DFT results

Compound  Symmetry  Case  Theory  Remark  Result
zinc-blende GaSb  F-43m, cubic  vacant Ga lattice site, defect charge -3, concentration 1e20 cm⁻³, carrier-phonon scattering not included  PBEsol (partly with r²SCAN force constants) + T-matrix and Boltzmann transport  the same calculation in r2SCAN missed its lab check on dopants that give free carriers; the defect's scattering is probably a little low; from a small supercell, whose images affect the defect strongly; the host's gap nearly or wholly closes in this functional; a lower structure may have been missed; this charge state may not be the stable one  mean defect scattering rate of 0.5 THz phonons 0.57 ns⁻¹; mean defect scattering rate of 1 THz phonons 16 ns⁻¹; mean defect scattering rate of 1.5 THz phonons 62 ns⁻¹; mean defect scattering rate of 2 THz phonons 67 ns⁻¹; mean defect scattering rate of 3 THz phonons 140 ns⁻¹
zinc-blende BP  F-43m  interstitial N, charge -1, no free-carrier scattering, 1e20 defects/cm³  HSE06 (partly with r²SCAN force constants) + T-matrix and Boltzmann transport  the same calculation in r2SCAN missed its lab check on dopants that give free carriers; from a small supercell, whose images affect the defect strongly; rough, as an atom is too loosely held to be harmonic  mean defect scattering rate of 1.5 THz phonons 0.13 ns⁻¹; mean defect scattering rate of 2 THz phonons 42 ns⁻¹; mean defect scattering rate of 3 THz phonons 0.61 ns⁻¹; mean defect scattering rate of 4 THz phonons 2.0 ns⁻¹; mean defect scattering rate of 6 THz phonons 42 ns⁻¹; mean defect scattering rate of 8 THz phonons 79 ns⁻¹
4H-SiC  -  arsenic interstitial (As$_\text{i}$), 4H polytype, neutral, 1 unpaired electron(s), 1e20 defects/cm³  r²SCAN + T-matrix and Boltzmann transport  this method missed its lab check; leaves out scattering by the defect's spin or reorientation  mean defect scattering rate of 2 THz phonons 1.2 ns⁻¹; mean defect scattering rate of 3 THz phonons 8.8 ns⁻¹; mean defect scattering rate of 4 THz phonons 69 ns⁻¹; mean defect scattering rate of 6 THz phonons 350 ns⁻¹; mean defect scattering rate of 8 THz phonons 210 ns⁻¹; mean defect scattering rate of 12 THz phonons 140 ns⁻¹
zinc-blende GaAs  -  gold incorporated on the gallium sublattice (Au$_\text{Ga}$), neutral defect with 2 unpaired electrons, concentration 1 × 10²⁰ cm⁻³  PBEsol (partly with r²SCAN force constants) + T-matrix and Boltzmann transport  the same calculation in r2SCAN missed its lab check; leaves out scattering by the defect's spin or reorientation; rough, as its electronic state depends on the k-points  mean defect scattering rate of 0.5 THz phonons 0.43 ns⁻¹; mean defect scattering rate of 1 THz phonons 24 ns⁻¹; mean defect scattering rate of 1.5 THz phonons 140 ns⁻¹; mean defect scattering rate of 2 THz phonons 64 ns⁻¹; mean defect scattering rate of 3 THz phonons 54 ns⁻¹; mean defect scattering rate of 4 THz phonons 60 ns⁻¹
sphalerite ZnSe  -  carbon incorporated on the zinc sublattice (C$_\text{Zn}$), neutral charge state, defect density 1×10²⁰ cm⁻³  r²SCAN + T-matrix and Boltzmann transport  this method missed its lab check  mean defect scattering rate of 0.5 THz phonons 0.57 ns⁻¹; mean defect scattering rate of 1 THz phonons 20 ns⁻¹; mean defect scattering rate of 1.5 THz phonons 100 ns⁻¹; mean defect scattering rate of 2 THz phonons 43 ns⁻¹; mean defect scattering rate of 3 THz phonons 53 ns⁻¹
C  Fd-3m, cubic  substitutional barium impurity (Ba$_\text{C}$), defect charge +2, spin moment 2 μ$_B$, concentration 1·10²⁰ cm⁻³, neglecting scattering by free electrons and holes  HSE06 (partly with r²SCAN force constants) + T-matrix and Boltzmann transport  the same calculation in r2SCAN missed its lab check on dopants that give free carriers; leaves out scattering by the defect's spin or reorientation; from a small supercell, whose images affect the defect strongly  mean defect scattering rate of 4 THz phonons 710 ns⁻¹; mean defect scattering rate of 6 THz phonons 67 ns⁻¹; mean defect scattering rate of 8 THz phonons 40 ns⁻¹; mean defect scattering rate of 12 THz phonons 69 ns⁻¹; mean defect scattering rate of 16 THz phonons 160 ns⁻¹; mean defect scattering rate of 24 THz phonons 160 ns⁻¹
cubic In$_2$O$_3$  -  beryllium incorporated on the indium sublattice (Be$_\text{In}$), Be displaced from the C2 In site on relaxation, q = +3, without phonon-carrier scattering, 1×10²⁰ defects/cm³  PBEsol (partly with r²SCAN force constants) + T-matrix and Boltzmann transport  the same calculation in r2SCAN missed its lab check on dopants that give free carriers; the defect's scattering is probably a little low  mean defect scattering rate of 0.5 THz phonons 0.17 ns⁻¹; mean defect scattering rate of 1 THz phonons 2.7 ns⁻¹; mean defect scattering rate of 1.5 THz phonons 13 ns⁻¹; mean defect scattering rate of 2 THz phonons 57 ns⁻¹; mean defect scattering rate of 3 THz phonons 130 ns⁻¹; mean defect scattering rate of 4 THz phonons 130 ns⁻¹
beta-Si3N4  P63/m  V on Si's site, charge +1, no free-carrier scattering, 1e20 defects/cm³  r²SCAN + T-matrix and Boltzmann transport  this method missed its lab check on dopants that give free carriers; the defect's scattering is probably a little low; this method makes the pure crystal's conductivity far too high  mean defect scattering rate of 2 THz phonons 0.43 ns⁻¹; mean defect scattering rate of 3 THz phonons 4.8 ns⁻¹; mean defect scattering rate of 4 THz phonons 9.9 ns⁻¹; mean defect scattering rate of 6 THz phonons 92 ns⁻¹; mean defect scattering rate of 8 THz phonons 94 ns⁻¹; mean defect scattering rate of 12 THz phonons 76 ns⁻¹
zinc-blende AlP  F-43m, cubic  hydrogen interstitial (H$_\text{i}$), defect charge -1, concentration 1e20 cm⁻³, carrier-phonon scattering not included  PBEsol (partly with r²SCAN force constants) + T-matrix and Boltzmann transport  the same calculation in r2SCAN missed its lab check on dopants that give free carriers; the defect's scattering is probably a little low; rough, as an atom is too loosely held to be harmonic  mean defect scattering rate of 1 THz phonons 130 ns⁻¹; mean defect scattering rate of 1.5 THz phonons 28 ns⁻¹; mean defect scattering rate of 2 THz phonons 17 ns⁻¹; mean defect scattering rate of 3 THz phonons 43 ns⁻¹; mean defect scattering rate of 4 THz phonons 77 ns⁻¹; mean defect scattering rate of 6 THz phonons 32 ns⁻¹
wurtzite InN  P63mc  Zr on In's site, charge +1, no free-carrier scattering, 1e20 defects/cm³  r²SCAN + T-matrix and Boltzmann transport  this method missed its lab check on dopants that give free carriers; the defect's scattering is probably a little low  mean defect scattering rate of 0.5 THz phonons 0.0060 ns⁻¹; mean defect scattering rate of 1 THz phonons 0.093 ns⁻¹; mean defect scattering rate of 1.5 THz phonons 0.47 ns⁻¹; mean defect scattering rate of 2 THz phonons 1.5 ns⁻¹; mean defect scattering rate of 3 THz phonons 11 ns⁻¹; mean defect scattering rate of 4 THz phonons 31 ns⁻¹
zincite (ZnO)  -  cobalt incorporated on the zinc sublattice (Co$_\text{Zn}$), defect charge +1, spin moment 4 μ$_B$, concentration 1·10²⁰ cm⁻³, neglecting scattering by free electrons and holes  r²SCAN + T-matrix and Boltzmann transport  this method missed its lab check on dopants that give free carriers; the defect's scattering is probably a little low; leaves out scattering by the defect's spin or reorientation; the change in the bonds probably reaches beyond the atoms calculated  mean defect scattering rate of 1.5 THz phonons 0.42 ns⁻¹; mean defect scattering rate of 2 THz phonons 1.3 ns⁻¹; mean defect scattering rate of 3 THz phonons 18 ns⁻¹; mean defect scattering rate of 4 THz phonons 21 ns⁻¹
alpha-GaN  -  chlorine interstitial (Cl$_\text{i}$), defect charge +1, concentration 1e20 cm⁻³, carrier-phonon scattering not included  HSE06 (partly with r²SCAN force constants) + T-matrix and Boltzmann transport  the same calculation in r2SCAN missed its lab check on dopants that give free carriers; the defect's scattering is probably a little low; rough, as a distortion around the defect is nearly unstable  mean defect scattering rate of 1 THz phonons 21 ns⁻¹; mean defect scattering rate of 1.5 THz phonons 370 ns⁻¹; mean defect scattering rate of 2 THz phonons 58 ns⁻¹; mean defect scattering rate of 3 THz phonons 38 ns⁻¹; mean defect scattering rate of 4 THz phonons 78 ns⁻¹; mean defect scattering rate of 6 THz phonons 89 ns⁻¹